Computed values

Mo(110), with half a layer of O in threefold hollows (2×1), one impact of a neutral 25 eV Kr atom, incident along the normal, aimed at a point 0.1 Å from the highest Mo atom, on a line that passes 1.77 Å from O 1.1 Å above the top and 1.78 Å from O 1.1 Å above the top, slab at 0 K
functional: r2SCAN molecular dynamics
remark: not checked against measurements; one trajectory, not a mean
number of the slab's bonds left broken (between the atoms that remain, after relaxing): 2
number of new bonds in the slab (between the atoms that remain, after relaxing): 2